crystal & symmetry & system & measured & method & remark & result \\
\hline
LiAlTiSe$_4$ & I$\bar{4}$ & - & - & HSE06 & - & density 3.615 g/cm³; mean distance to the nearest neighbour 2.416 Å; lattice constant a 5.882 Å; lattice constant c 10.56 Å; mean distance from the Li site to its 4 nearest neighbours 2.583 Å \\
In5P4Sb & I-4m2 & +0.75% uniaxial strain along [001] & - & GFN1-xTB (tight binding) & - & energy relative to the unstrained cell 0.261 meV/atom; uniaxial stress, positive in tension 0.320 GPa \\
InB4N2As3 & R3m & - & - & vdW-DF3-opt2 & doubtful: it includes the strain energy of another functional's geometry & energy of formation 0.1 eV per atom \\
C$_8$H$_{10}$N$_2$O$_6$ & P1 & uniaxial [100] strain of -2.4% & - & r2SCAN+D3(BJ) & doubtful & mean electron mass 5.81 electron masses \\
HfTiP & P-62m & -0.5% uniaxial strain along [11-20] & - & r2SCAN & - & mean transverse strain 0.134 % \\
GaAl$_4$P$_2$As$_3$ & I$\bar{4}$m2 & - & - & HSE06 & - & theoretical band gap 2.2 eV \\
Rb$_5$CuO$_2$Te & P4/mmm & in the unit cell of Cs$_5$CuO$_2$Te & - & WC & - & theoretical band gap 0.6 eV \\
URh2Si2 & I4/mmm & +1.2% biaxial strain in the (110) plane & - & optB86b-vdW & - & net moment 0.0 μB per atom \\
YSc2Ga2N5 & R3m & - & - & SevenNet-0 (machine-learned potential) & - & volume 11 Å³ per atom \\
SnCd$_3$SeTe$_3$ & R3m & - & - & PBEsol & doubtful: the gap is so narrow that the bands may be inverted & mean electron mass 0.12 electron masses \\
InGaAl3P5 & R3m & - & - & r2SCAN & - & volume 21 Å³ per atom \\
Ta$_3$W$_{13}$ & Amm2 & - & - & EAM (force field) & - & volume 16 Å³ per atom \\
HfCu2 & I4/mmm & - & - & WC & - & volume 14 Å³ per atom \\
LaTiNO$_2$ & I2$_1$2$_1$2$_1$ & - & - & r2SCAN & - & volume 12 Å³ per atom \\
PtO & F$\bar{4}$3m & - & - & LDA & - & density of states within about 0.2 eV of the Fermi level 1.489 states/eV per atom; mean Fermi velocity 2.993 10⁵ m/s \\
CsBe$_4$Bi$_3$ & P4/mmm & - & - & LDA & - & density of states within about 0.2 eV of the Fermi level 0.078 states/eV per atom \\
Sn4FeAl2O & P-3m1 & - & - & r2SCAN & - & theoretical band gap 0.0 eV \\
TiO$_2$ & Fd$\bar{3}$m & - & TiO2 (phase not stated): bulk modulus = 214 GPa & LDA & - & bulk modulus 101 GPa \\
Ni$_2$AuZn & P4/mmm & pressure: 7.5 GPa & - & PBEsol & - & lattice constant a 3.711 Å; lattice constant c 3.542 Å; density 12.93 g/cm³; mean distance to the nearest neighbour 2.565 Å; shortest distance from Ni to its first shell of neighbours 2.565 Å; longest distance from Ni to its first shell of neighbours 2.624 Å \\
PdSnSe$_3$ & C2/m & - & - & vdW-DF & - & theoretical smallest direct gap 0.903 eV \\
Cu$_2$TiSe$_2$Te & Imm2 & ε$_{biax}$ = +3% in the (001) plane & - & SevenNet-0 (machine-learned potential) & - & energy relative to the unstrained cell 4.155 meV/atom; mean in-plane stress, positive in tension 0.918 GPa \\
argyrodite Li$_6$PO$_5$Cl & - & - & - & r2SCAN0 & - & onset of strong absorption (10 per μm) 9.287 eV; reflectance at 589 nm 4.763 %; refractive index at 589 nm 1.558; extinction coefficient at 589 nm 0.000; refractive index at 193 nm 1.679; extinction coefficient at 193 nm 0.000 \\
C$_4$H$_{20}$Cl$_6$Ir$_2$O$_6$ & P$\bar{1}$ & - & - & rVV10 & doubtful & hole mass (harmonic mean over directions) 8.371 m_e \\
Ba$_2$ScFeO$_6$ & P4/mmm & 120° spin-spiral state & - & BLYP & - & net moment 0.0 μB per atom \\